At the LDA level, CoNi3Al8 (C2/m) shows a mean nearest-neighbour (NN) distance of aluminum for a coordination number of 4 of 2.416 Å.